Computed values

Task: estimate the optB88-vdW on rev-vdW-DF2 geometries result for an ordered monolayer of the alcohol C4H10O (R-OH → RO* + H*, R = butyl, H* on a surface anion) on clean Cu2O(111) surface (1-molecule cell, 3.23 molecules/nm²) (remark: not checked against measurements; a non-stoichiometric surface may be more stable; protons moved, so the layer isn't quite the equation's product; includes a rearrangement of the surface).
Answer: ΔE_rxn per molecule (vs uncoated surface + gas, negative if favourable) -1.66 eV

Task: estimate the BEEF-vdW on rev-vdW-DF2 geometries result for an ordered monolayer of the thiol C6H5F9S (R-SH → RS* + ½ H2, R = 1H,1H,2H,2H-perfluorohexyl) on pristine (110) facet of Mo (1-molecule cell, 2.86 molecules/nm²) (remark: not checked against measurements).
Answer: ΔE_rxn per molecule (vs uncoated surface + gas, negative if favourable) -2.68 eV and work function Φ of the uncoated substrate 4.79 eV

Task: estimate the optB88-vdW on rev-vdW-DF2 geometries result for an ordered monolayer of the carboxylic acid C7H6O2 (R-COOH → RCOO* + H*, R = phenyl, H* on a surface anion) on (001) face of bare monoclinic HfO2 (2-molecule cell, 3.79 molecules/nm²) (remark: not checked against measurements; includes a rearrangement of the surface).
Answer: ΔE_rxn per molecule (vs uncoated surface + gas, negative if favourable) -2.92 eV

Task: estimate the r2SCAN+rVV10 on rev-vdW-DF2 geometries result for an ordered monolayer of the carboxylic acid C12H24O3 (R-COOH → RCOO* + H*, R = 11-hydroxyundecyl, H* on a surface anion) on bare (0001) surface of α-Al2O3 (2-molecule cell, 3.41 molecules/nm²) (remark: not checked against measurements).
Answer: ΔE_rxn per molecule (vs uncoated surface + gas, negative if favourable) -3.33 eV

Q: What does r2SCAN+rVV10 on rev-vdW-DF2 geometries give for an ordered monolayer of the carboxylic acid C7HF5O2 (R-COOH → RCOO* + ½ H2, R = pentafluorophenyl) on pristine (111) facet of Cu (1-molecule cell, 3.04 molecules/nm²) (remark: not checked against measurements)?
A: The ΔE_rxn per molecule (vs uncoated surface + gas, negative if favourable) is -1.28 eV and the work function Φ of the uncoated substrate is 4.94 eV.

Task: estimate the optB88-vdW on rev-vdW-DF2 geometries result for an ordered monolayer of the sulfonic acid C8H18O3S (R-SO3H → RSO3* + H*, R = octyl, H* on a surface anion) on (001) face of bare monoclinic WO3 (1-molecule cell, 1.84 molecules/nm²) (remark: not checked against measurements; protons moved, so the layer isn't quite the equation's product).
Answer: ΔE_rxn per molecule (vs uncoated surface + gas, negative if favourable) -2.18 eV

Q: What does optB88-vdW on rev-vdW-DF2 geometries give for an ordered monolayer of the alkyne C6H10 (R-C≡CH → RCC* + ½ H2, R = butyl) on pristine (110) facet of W (1-molecule cell, 4.72 molecules/nm²) (remark: not checked against measurements)?
A: The ΔE_rxn per molecule (vs uncoated surface + gas, negative if favourable) is -3.84 eV.

Task: estimate the rev-vdW-DF2 result for an ordered monolayer of the thiol C11H24OS (R-SH → RS* + ½ H2, R = 11-hydroxyundecyl) on clean TiN(100) surface (1-molecule cell, 3.74 molecules/nm²) (remark: not checked against measurements).
Answer: ΔE_rxn per molecule (vs uncoated surface + gas, negative if favourable) -2.08 eV, reaction energy per unit area relative to the uncoated surface and gas-phase molecules (negative = favorable) -7.8 eV/nm² and work function Φ of the uncoated substrate 3.20 eV

Task: estimate the r2SCAN+rVV10 on rev-vdW-DF2 geometries result for an ordered monolayer of the carboxylic acid C11H5F17O2 (R-COOH → RCOO* + H*, R = 1H,1H,2H,2H-perfluorodecyl, H* on a surface anion) on clean TiO2 anatase (101) (1-molecule cell, 2.58 molecules/nm²) (remark: not checked against measurements).
Answer: ΔE_rxn per molecule (vs uncoated surface + gas, negative if favourable) -2.33 eV

Q: What does BEEF-vdW on rev-vdW-DF2 geometries give for an ordered monolayer of the thiol C2H6S (R-SH → RS* + H*, R = ethyl, H* on a surface anion) on (-111) face of bare monoclinic ZrO2 (2-molecule cell, 4.51 molecules/nm²) (remark: not checked against measurements; protons moved, so the layer isn't quite the equation's product)?
A: The ΔE_rxn per molecule (vs uncoated surface + gas, negative if favourable) is -0.81 eV.

Task: estimate the optB88-vdW on rev-vdW-DF2 geometries result for an ordered monolayer of the alkyne C8H6 (R-C≡CH → RCC* + ½ H2, R = phenyl) on pristine (0001) facet of Ru (1-molecule cell, 3.17 molecules/nm²) (remark: not checked against measurements).
Answer: ΔE_rxn per molecule (vs uncoated surface + gas, negative if favourable) -2.77 eV

Task: estimate the rev-vdW-DF2 result for an ordered monolayer of the carboxylic acid C13H26O2 (R-COOH → RCOO* + ½ H2, R = dodecyl) on pristine (111) facet of Ag (1-molecule cell, 4.63 molecules/nm²) (remark: not checked against measurements).
Answer: ΔE_rxn per molecule (vs uncoated surface + gas, negative if favourable) -1.14 eV, reaction energy per unit area relative to the uncoated surface and gas-phase molecules (negative = favorable) -5.3 eV/nm² and work function Φ of the uncoated substrate 4.77 eV

Q: What does r2SCAN+rVV10 on rev-vdW-DF2 geometries give for an ordered monolayer of the silanetriol C12H12O3Si (O-H* + R-Si(OH)3 → O-Si(OH)2R* + H2O, R = biphenyl-4-yl) on hydroxylated α-quartz SiO2(0001) (9.7 geminal silanols/nm²) (2-molecule cell, 4.87 molecules/nm²) (remark: not checked against measurements; the silanes aren't cross-linked; includes a rearrangement of the surface)?
A: The ΔE_rxn per molecule (vs uncoated surface + gas, negative if favourable) is -0.99 eV.

Task: estimate the BEEF-vdW on rev-vdW-DF2 geometries result for an ordered monolayer of the thiol C6HF5S (R-SH → RS* + ½ H2, R = pentafluorophenyl) on pristine (111) facet of Au (2-molecule cell, 3.43 molecules/nm²) (remark: not checked against measurements; without the metal adatoms that real thiolates bind; without the herringbone reconstruction).
Answer: ΔE_rxn per molecule (vs uncoated surface + gas, negative if favourable) -0.37 eV

Q: What does optB88-vdW on rev-vdW-DF2 geometries give for an ordered monolayer of the aminosilane C8H21NSi (O-H* + R-SiMe2(NMe2) → O-SiMe2R* + HNMe2, R = butyl) on OH/NH-terminated β-Si3N4(0001) (6.0 and 6.0 nm⁻², respectively) (1-molecule cell, 2 molecules/nm²) (remark: not checked against measurements)?
A: The ΔE_rxn per molecule (vs uncoated surface + gas, negative if favourable) is -1.34 eV.

Q: What does r2SCAN+rVV10 on rev-vdW-DF2 geometries give for an ordered monolayer of the phosphonic acid C8H19O3P (R-PO(OH)2 → RPO3H* + ½ H2, R = octyl) on bare Ta(110) (3.72 molecules per nm², 2 per cell) (remark: not checked against measurements)?
A: The ΔE_rxn per molecule (vs uncoated surface + gas, negative if favourable) is -3.77 eV and the work function Φ of the uncoated substrate is 5.00 eV.

Task: estimate the rev-vdW-DF2 result for an ordered monolayer of the alkyne C10H18 (Si-H* + R-C≡CH → Si-CH=CHR*, R = octyl) on (111)-oriented silicon passivated with one hydrogen atom on each topmost atom (2-molecule cell, 3.13 molecules/nm²) (remark: not checked against measurements).
Answer: ΔE_rxn per molecule (vs uncoated surface + gas, negative if favourable) -2.53 eV and reaction energy per unit area relative to the uncoated surface and gas-phase molecules (negative = favorable) -7.9 eV/nm²

Task: estimate the BEEF-vdW on rev-vdW-DF2 geometries result for an ordered monolayer of the alkene C20H40 (Ge-H* + R-CH=CH2 → Ge-CH2CH2R*, R = octadecyl) on Ge(100)-(2×1), with one H on each dimer atom (3.13 molecules per nm², 1 per cell) (remark: not checked against measurements).
Answer: ΔE_rxn per molecule (vs uncoated surface + gas, negative if favourable) -2.22 eV

Task: estimate the rev-vdW-DF2 result for an ordered monolayer of the thiol C2H6S (R-SH → RS* + ½ H2, R = ethyl) on bare Ni(111) (4.81 molecules per nm², 1 per cell) (remark: not checked against measurements).
Answer: ΔE_rxn per molecule (vs uncoated surface + gas, negative if favourable) -1.75 eV, reaction energy per unit area relative to the uncoated surface and gas-phase molecules (negative = favorable) -8.4 eV/nm² and work function Φ of the uncoated substrate 5.37 eV

Q: What does rev-vdW-DF2 give for an ordered monolayer of the alcohol C4H10O (R-OH → RO* + ½ H2, R = butyl) on pristine (0001) facet of Co (2-molecule cell, 5.44 molecules/nm²) (remark: not checked against measurements)?
A: The ΔE_rxn per molecule (vs uncoated surface + gas, negative if favourable) is -0.93 eV, the reaction energy per unit area relative to the uncoated surface and gas-phase molecules (negative = favorable) is -5.1 eV/nm² and the work function Φ of the uncoated substrate is 5.23 eV.